Calculated properties

Cd3S4Zn (space group R3m, No. 160); r2SCAN+D4 (remark: doubtful: it includes the strain energy of another functional's geometry); heat of formation -0.88 eV atom⁻¹
V2Cu (space group Fmmm); hybrid DFT (HSE06); average volume per atom 12.7 Å³ per atom
LaScCu2 (space group P4/mmm); PET-OMat-S (machine-learned potential); heat of formation -0.18 eV atom⁻¹
Cs2Na2STe (space group P4mm); DFT (r2SCAN); mean phonon thermal conductivity κph at a temperature of 300 K 0.749 W/(m·K); κL perpendicular to c at room temperature 0.845 W/(m·K); phonon thermal conductivity along the c-axis at room temperature 0.558 W/(m·K); orientation-averaged phonon thermal conductivity at room temperature for isotopically pure material 0.750 W/(m·K)
P4Ru6Y (space group P-6m2, No. 187); AM05; calculated band-gap energy 0.00 eV
WNbCu3Al3 (space group P4mm); DFT (PBEsol); lowest zone-center optical phonon frequency (negative if imaginary) 111.5 1/cm; phonon contribution to the basal-plane electrical resistivity at room temperature 46.19 uOhm cm; c-axis electron-phonon resistivity at room temperature 72.75 uOhm cm; e-ph coupling constant 0.565; electron mean free path at room temperature 2.643 nm
3R-copper indium oxide, uniaxial strain ∥ [0001]: +0.5%; PET-MAD-S 1.6+D3(BJ) (machine-learned potential); mean phonon thermal conductivity κph at a temperature of 300 K 17.09 W/(m·K); κL perpendicular to c at room temperature 14.18 W/(m·K); phonon thermal conductivity along the c-axis at room temperature 22.91 W/(m·K); orientation-averaged phonon thermal conductivity at room temperature for isotopically pure material 17.39 W/(m·K)
Pd2Ta (space group Cmcm, No. 63), (001) in-plane biaxial strain of -0.8%; hybrid DFT (HSE06); electronic density of states near the Fermi level (within about 0.2 eV) 0.324 states/eV per atom